4H-silicon carbide, K incorporated on the C sublattice, substitutional site 2b, coordination number 4 with Si ligands, mean bond length at the site 1.88 Å | DD-RSH-CAM (remark: a lower state may be missing; a charge may not be stable) | ε(4+/3+) − Ev: 1.11 eV | Ec − ε(4+/3+): 2.23 eV | ε(3+/2+) − Ev: 1.28 eV | Ec − ε(3+/2+): 2.06 eV
2H-MoS2 [P63/mmc], C on Mo's site | HSE (remark: a charge may not be stable) | ε(−/2−) − Ev: 1.18 eV | Ec − ε(−/2−): 0.27 eV
V_Se+V_Se pair on neighbouring sites spanning the layer of free-standing 1T-HfSe2 monolayer | rev-vdW-DF2 (remark: a shallow level, mostly set by the cell's size; depends on the cell's size; such values missed their lab check) | ε(2+/+) − Ev: 0.08 eV | Ec − ε(2+/+): 0.48 eV | absolute (+2/+1) transition level (vacuum level = 0): -5.61 eV | ε(+/0) − Ev: 0.40 eV | Ec − ε(+/0): 0.17 eV | absolute (+1/0) transition level (vacuum level = 0): -5.29 eV
ordered Hf0.5Zr0.5O2 [P21], Ga incorporated on the Hf sublattice, alloy with an ordered atomic arrangement | HSE (remark: the host's gap may be too narrow; not checked against measurements) | ε(+/−) − Ev: 1.22 eV | Ec − ε(+/−): 4.52 eV
Dy2O3 [Ia-3], B on O's site | r2SCAN with HSE06 band edges (remark: a charge may not be stable; the host's gap may be too narrow; 4f levels left out) | ε(−/2−) − Ev: 5.23 eV | Ec − ε(−/2−): 0.22 eV | ε(2−/3−) − Ev: 5.36 eV | Ec − ε(2−/3−): 0.09 eV
one Sn adatom on unsupported puckered single-layer SnS | rev-vdW-DF2 (remark: an unsure charge correction; such values missed their lab check) | ε(−/2−) − Ev: 1.61 eV | Ec − ε(−/2−): -0.11 eV | absolute (-1/-2) transition level (vacuum level = 0): -3.18 eV
wurtzite gallium(III) nitride [P63mc], interstitial Rh atom, spin-polarized, total moment 2 μB at charge state +1 and 1 μB at charge state 0 | r²SCAN (remark: this method missed its lab check) | ε(+/0) − Ev: 1.31 eV | Ec − ε(+/0): 1.06 eV
sapphire (aluminium oxide), B incorporated on the O sublattice | HSE (remark: an unsure finite-size correction; the host's gap may be too narrow) | ε(5+/3+) − Ev: 2.38 eV | Ec − ε(5+/3+): 5.73 eV
Cu interstitial inside the layer of free-standing monolayer 2H-MoTe2 | rev-vdW-DF2 (remark: such values missed their lab check) | ε(+/0) − Ev: 0.44 eV | Ec − ε(+/0): 0.67 eV | absolute (+1/0) transition level (vacuum level = 0): -4.64 eV | ε(0/−) − Ev: 1.02 eV | Ec − ε(0/−): 0.09 eV | absolute (0/-1) transition level (vacuum level = 0): -4.06 eV
arsenic on the nitrogen site in freestanding monolayer h-BN | r2SCAN+rVV10+SOC (remark: such values missed their lab check) | ε(0/−) − Ev: 5.21 eV | absolute (0/-1) transition level (vacuum level = 0): -0.83 eV
zinc-blende aluminum arsenide, W incorporated on the Al sublattice | HSE (remark: spin-orbit coupling matters here, and is left out; less sure for a partly filled d or f shell) | ε(+/0) − Ev: 1.34 eV | Ec − ε(+/0): 0.75 eV | ε(0/−) − Ev: 1.92 eV | Ec − ε(0/−): 0.17 eV
C [Fd-3m], interstitial P | G0W0 from r2SCAN + r2SCAN relaxation energies (remark: a lower state may be missing; the host's gap may be too narrow; not converged with the cell's size; not checked against measurements) | ε(+/0) − Ev: 1.90 eV | ε(0/−) − Ev: 4.44 eV
rutile magnesium fluoride [P42/mnm], interstitial P atom | G0W0 from r2SCAN + r2SCAN relaxation energies (remark: a lower state may be missing; an unsure finite-size correction; the host's gap may be too narrow; not converged with the cell's size; not checked against measurements) | ε(5+/3+) − Ev: 3.89 eV | ε(3+/2+) − Ev: 5.56 eV | ε(2+/+) − Ev: 6.29 eV
Si2ON2 [Cmc21], P on O's site | G0W0 from r2SCAN + r2SCAN relaxation energies (remark: an unsure finite-size correction; the carriers may be the host's own; a charge may not be stable; the host's gap may be too narrow; not converged with the cell's size; not checked against measurements) | ε(3+/2+) − Ev: 0.98 eV
gamma-indium monoselenide, Cl incorporated on the Se sublattice, substitutional site 3a, coordination number 3 with In ligands, mean bond length at the site 2.65 Å | r2SCAN+rVV10 with HSE06 band edges + a hydrogenic model with r2SCAN's band mass (remark: this method missed its lab check) | ε(+/0) − Ev: 1.14 eV | Ec − ε(+/0): 0.02 eV
diamond cubic silicon, complex formed by a substitutional Pt atom and a substitutional Ga atom, spin-polarized, total moment 1 μB at charge state 0 and 0 μB at charge state -1 | HISS (remark: the spin is unsure; this method missed its lab check) | ε(0/−) − Ev: 0.91 eV | Ec − ε(0/−): 0.51 eV
α-germanium, substitutional I atom | r2SCAN with HSE06 band edges (remark: an unsure finite-size correction; a charge may not be stable; spin-orbit coupling matters here, and is left out; this method missed its lab check) | ε(2+/+) − Ev: 0.24 eV | Ec − ε(2+/+): 0.52 eV
B on Sn's site in free-standing monolayer 1T-SnS2 | rev-vdW-DF2 (remark: such values missed their lab check) | ε(+/−) − Ev: 1.19 eV | Ec − ε(+/−): 0.29 eV | absolute (+1/-1) transition level (vacuum level = 0): -5.75 eV
w-indium(III) nitride, interstitial C atom | r2SCAN with HSE06 band edges + a hydrogenic model with r2SCAN's band mass (remark: an unsure finite-size correction; a lower state may be missing; this method missed its lab check) | ε(4+/3+) − Ev: 0.59 eV | Ec − ε(4+/3+): 0.09 eV | ε(3+/2+) − Ev: 0.63 eV | Ec − ε(3+/2+): 0.05 eV | ε(2+/+) − Ev: 0.66 eV | Ec − ε(2+/+): 0.02 eV
MgAl2O4 spinel [Fd-3m], Cu on Al's site | HSE (remark: less sure for a partly filled d or f shell; the host's gap may be too narrow; this method missed its lab check) | ε(+/0) − Ev: 0.63 eV | Ec − ε(+/0): 6.55 eV | ε(0/−) − Ev: 2.90 eV | Ec − ε(0/−): 4.28 eV | ε(−/2−) − Ev: 5.51 eV | Ec − ε(−/2−): 1.67 eV
hexagonal cadmium(II) sulfide, P incorporated on the S sublattice | r2SCAN+rVV10 with HSE06 band edges + a polaron self-interaction correction (remark: may be too deep; this method missed its lab check) | ε(0/−) − Ev: 0.91 eV | Ec − ε(0/−): 1.32 eV; vs experiment: CdS (P63mc): defect level above the valence band = 600 meV (for P, acceptor), defect level above the valence band = 0.78 eV (for P, deep acceptor, substitutional)
monoclinic HfO2 [P21/c], Se on O's site, on the O site with 3 Hf neighbours at a mean 2.08 Å, net spin 1 μB at charge +1 and 0 μB at charge 0 | DD-r2SCAN (remark: it has rearranged away from the named sites; one charge is never the lowest (negative U)) | ε(+/0) − Ev: 2.38 eV | Ec − ε(+/0): 4.20 eV
tausonite (strontium titanium oxide), La incorporated on the Ti sublattice | r2SCAN with HSE06 band edges (remark: less sure for a partly filled d or f shell; the host's gap is unsure; this method missed its lab check) | ε(+/−) − Ev: 0.93 eV | Ec − ε(+/−): 2.40 eV
beta-gallia [C2/m], Te incorporated on the O sublattice, O site with 3 Ga ligands, mean bond length 1.91 Å, net spin moment 0 μB when the charge is +6 and 1 μB when it is +5, metastable geometry at charge +6 | HISS (remark: it has rearranged away from the named sites; the same atoms are lower as another defect; one charge is never the lowest (negative U); an unsure charge correction; this method missed its lab check) | ε(6+/5+) − Ev: 2.27 eV | Ec − ε(6+/5+): 3.12 eV